Calculations on In4PAs2Sb (100) in I-42m, tetragonal (6.1 Å film) with r²SCAN yield a mean distance to the nearest neighbour of 2.716 Å, a distance between the film's outermost nuclei of 4.182 Å and a shortest distance between two atoms of 2.605 Å.
Calculations on an isolated sheet of MoTaSe4 in Pm, monoclinic (2 layers) with r2SCAN+D3(BJ) yield a mean distance to the nearest neighbour of 2.549 Å, a height between the outermost atoms of 9.722 Å and a mean spacing of the layers of 6.385 Å.